DFT results

crystal & space group & case & method & remark & result \\
\hline
hydrogen interstitial in the subsurface region of Al₃Ti(110) (Al-terminated) & - & weakest-bound H at 10.0 atoms/nm² (7/cell), most stable subsurface site at depth ≤ 2.15 Å, others still adsorbed & r2SCAN+rVV10 on rescaled rev-vdW-DF2 geometries & the same calculation in rev-vdW-DF2 missed its lab check on pure metals & energy relative to H on the surface 0.34 eV \\
CdCl₂-on-GaSe bilayer (parallel, AbbA BcA → AbbA CaB sliding) & - & stacking written from the bottom layer up, anion sites capitalized, lattice mismatch fully accommodated by strain & rev-vdW-DF2 & not checked against measurements; sensitive to the choice of valence shells & interlayer binding energy (in AbbA CaB stacking) 13.46 meV/Å²; sliding barrier (out of AbbA CaB stacking) 13.33 meV per unit cell; sliding barrier per area (out of AbbA CaB stacking) 1.067 meV/Å²; sliding barrier (out of AbbA BcA stacking) 12.29 meV per unit cell; peak interlayer shear stress (out of AbbA CaB stacking) 247 MPa \\
adlayer of ZrCp on Al-terminated D023-ZrAl3(110) & - & slab cell with a surface area of 2.45 nm² & rev-vdW-DF2 & not checked against measurements; a forced packing, past saturation & mean formation energy per adsorbate (4.9 per nm², against Zr(s), CH4(g) and H2(g)) 4.57 eV \\
TaN & P-6m2, #187 & suspended (0001)-oriented film, 1.3 nm in thickness,, 9 atomic layers, Ta-terminated on both sides, ordered H adlayer of 6.7 atoms/nm² on the top surface, T = 300 K, transport along [11-20] & RPBE on rescaled r2SCAN geometries & not checked against measurements; a slightly lower magnetic state may exist; for the clean film: functionals differ widely on its moments & ratio to the clean film's ballistic conductance (along the same crystal direction) 0.577 \\
2H-AlN & - & Ca_{Al}-Mg_{Al}, charge 0, spin 1, about Cs symmetry, nucleus: Al with 4 N at 1.86 to 1.94 Å, 1.94 Å from the atom with the most spin & r2SCAN on HSE06 geometries & the ground state is unsure; the isotropic part lacks core polarization & isotropic ²⁷Al hyperfine coupling a -10.4 MHz; axial ²⁷Al hyperfine coupling b (A∥ = a + 2b) 0.38 MHz \\
Ag at the Σ7 (0001) twist boundary in hexagonal close-packed Ru & - & one segregated atom for every 1.33 nm² of boundary & r2SCAN meta-GGA & only its sign was checked against measurements & Rice-Wang change in the work of separation per solute atom (negative if embrittling) (solute at its most stable site on either fracture surface) -1.16 eV; change in the work of separation per area (solute at its most stable site on either fracture surface) -0.14 J/m² \\
zinc-blende InP & F-43m & Si on In's site next to a vacancy of P, charge +1, spin 1/2, about Cs symmetry, nucleus: P with 4 In at 2.55 to 2.57 Å, 6.27 Å from the atom with the most spin & HSE06 hybrid DFT & the isotropic part lacks core polarization & isotropic ³¹P hyperfine coupling a 29.3 MHz; axial ³¹P hyperfine coupling b (A∥ = a + 2b) 6.19 MHz \\
clean C54-TiSi₂(001) & - & O atom (in C6MoO5; bonded to C; one of 4 alike) of reacted Mo(CO)6 (split into C6MoO5 (on Si and Ti) and O (on Si and Ti)), coverage = 0.64/nm2 & r2SCAN on r2SCAN+rVV10 geometries & the thin slab distorts; the surface is metastable, as it has a lower form; other products may be lower & Bader charge of O (ground state) -1.16 e; Bader charge of O (with the core hole, counting its charge) -0.75 e; adsorbate's gain of Bader electrons with the core hole (which overstates the charge transfer) 0.70; range of the initial-state O 1s shifts over the like atoms (highest less lowest) 0.46 eV \\